First-principles data

Ge9Si2Sn in Cm, Ga-for-Ge substitution (site 4 of 9), 1 out of 27 by GFN1-xTB (tight binding) -> calculated gap between filled and empty levels 0.000 eV